aqueous [Te(OH)3(H2O)2]⁺ (distorted square pyramidal, singlet) was studied in ωB97M-V/SMD//B3LYP-D4 with no outer waters, where its lowest Wiberg bond order from Te to hydroxide equals 0.75, its highest Wiberg bond order from Te to hydroxide equals 0.77 and its Wiberg bond order from Te to water equals 0.14.